Calculations on gaseous ZnMe2(NHMe2) with PBE0-D3(BJ) yield a Zn-C distance (centre to ligand) of 1.952 Å, a Zn-N distance (centre to ligand) of 2.342 Å, an intrinsic atomic orbital charge on the central Zn of 1.23 e and a Bader charge on the central Zn of 0.86 e. Calculations on gaseous ZnMe(GeH3)⁻ (doublet, anion of: (germyl)(methyl)zinc) with ωB97X-D3(BJ) yield a Zn-C distance of 2.033 Å, a Zn-Ge distance of 2.490 Å and a C-Zn-Ge angle of 125 degrees. With PBE0-D3(BJ), we obtain for gaseous ZnMe(NHtBu) a Zn-C distance (centre to ligand) of 1.911 Å, a Zn-N distance (centre to ligand) of 1.804 Å, an intrinsic atomic orbital charge on the central Zn of 1.25 e and a Bader charge on the central Zn of 0.93 e. With PBE0-D3(BJ), we obtain for gaseous ZnMe(acac) (acac: acetylacetonato) a Zn-C distance (centre to ligand) of 1.929 Å, a Zn-O distance (centre to ligand) of 1.946 Å, an intrinsic atomic orbital charge on the central Zn of 1.35 e and a Bader charge on the central Zn of 1.08 e. Calculations on gaseous Zn(iBu) (name: isobutylzinc) with ωB97X-D3(BJ) yield a Zn-C distance (center to ligand) of 2.050 Å. With ωB97X-D3(BJ), we obtain for gaseous ZnMe(O2CH)⁻ (doublet, anion of: (formato)(methyl)zinc) a Zn-C distance (center to ligand) of 2.034 Å, a shortest Zn-O distance (center to ligand) of 2.265 Å, a longest Zn-O distance (center to ligand) of 2.293 Å, a smallest C-Zn-O angle of 109 degrees, a largest C-Zn-O angle of 110 degrees and a O-Zn-O angle of 58 degrees. With ωB97X-D3(BJ), we obtain for gaseous Zn(nPr)⁻ (singlet, anion of: propylzinc) a Zn-C distance (center to ligand) of 2.162 Å. Calculations on the gas-phase ligand-exchange reaction Pt(CH₂CHCH₂)₂ + Zn(C₂H₅)₂ → Pt(CH₂CHCH₂)(C₂H₅) + Zn(CH₂CHCH₂)(C₂H₅) with ωB97X-D3(BJ) yield a Zn-C distance (new bond in the second product) of 1.96 Å, a Zn-C Mayer bond order (new bond in the second product) of 1.02 and a Hirshfeld charge on the Zn in the second product of 0.49 e. With ωB97X-D3(BJ), we obtain for gaseous ZnMe(OPh)⁺ (doublet, cation of: methyl(phenoxo)zinc) a Zn-C distance (center to ligand) of 1.912 Å, a Zn-O distance of 1.875 Å and a C-Zn-O angle of 178 degrees. Calculations on gaseous ZnEt2 with PBE0-D3(BJ) yield a Zn-C distance (centre to ligand) of 1.941 Å, an intrinsic atomic orbital charge on the central Zn of 1.14 e and a Bader charge on the central Zn of 0.80 e. Calculations on gaseous [ZnMeBr]2 with PBE0-D3(BJ) yield a Zn-C distance (centre to ligand) of 1.935 Å, a Zn-Br distance (centre to ligand) of 2.454 Å, an intrinsic atomic orbital charge on the central Zn of 1.23 e, a Bader charge on the central Zn of 0.92 e and a distance between the two central atoms of 3.340 Å. With PBE0-D3(BJ), we obtain for gaseous Zn(C2H5)(hfac) (hfac: hexafluoroacetylacetonate) a Zn-C distance (centre to ligand) of 1.935 Å, a shortest Zn-O distance (centre to ligand) of 1.967 Å, a longest Zn-O distance (centre to ligand) of 1.982 Å, an intrinsic atomic orbital charge on the central Zn of 1.31 e and a Bader charge on the central Zn of 1.06 e. With ωB97X-D3(BJ), we obtain for gaseous ZnMe2⁺ (doublet, cation of: dimethylzinc) a Zn-C distance (center to ligand) of 2.048 Å and a C-Zn-C angle of 180 degrees. Calculations on gaseous Zn(CH2Ph)Cl⁺ (doublet, cation of: (benzyl)chlorozinc) with ωB97X-D3(BJ) yield a Zn-C distance (center to ligand) of 2.028 Å, a Zn-Cl distance of 2.063 Å and a C-Zn-Cl angle of 178 degrees. Calculations on gaseous ZnPh⁺ (singlet, cation of: phenylzinc) with ωB97X-D3(BJ) yield a Zn-C distance (center to ligand) of 1.940 Å. With ωB97X-D3(BJ), we obtain for gaseous ZnEt (name: ethylzinc) a Zn-C distance (center to ligand) of 2.048 Å. With ωB97X-D3(BJ), we obtain for the transition state of the gas-phase protolysis Zn(C2H5)2 + N2H4 → Zn(NH2NH)(C2H5) + C2H6 (singlet path) a Zn-C distance (breaking bond) of 2.24 Å, a Zn-C Mayer bond order (breaking bond) of 0.47, a H-N distance (breaking bond) of 1.31 Å, a H-N Mayer bond order (breaking bond) of 0.39, a Zn-N distance (forming bond) of 2.03 Å and a Zn-N Mayer bond order (forming bond) of 0.55. With ωB97X-D3(BJ), we obtain for gaseous ZnMe(Me-amd)⁺ (doublet, cation of: (N,N'-dimethylacetamidinato)(methyl)zinc) a Zn-C distance (center to ligand) of 1.929 Å, a shortest Zn-N distance (center to ligand) of 2.124 Å, a longest Zn-N distance (center to ligand) of 2.131 Å, a smallest C-Zn-N angle of 149 degrees, a largest C-Zn-N angle of 150 degrees and a N-Zn-N angle of 61 degrees. With PBE0-D3(BJ), we obtain for gaseous [Zn(vinyl)Cl]2 a Zn-C distance (centre to ligand) of 1.914 Å, a shortest Zn-Cl distance (centre to ligand) of 2.274 Å, a longest Zn-Cl distance (centre to ligand) of 2.345 Å, an intrinsic atomic orbital charge on the central Zn of 1.27 e, a Bader charge on the central Zn of 1.00 e and a distance between the two central atoms of 3.196 Å. Calculations on gaseous Zn(vinyl)2 with PBE0-D3(BJ) yield a Zn-C distance (centre to ligand) of 1.910 Å, an intrinsic atomic orbital charge on the central Zn of 1.20 e and a Bader charge on the central Zn of 0.86 e.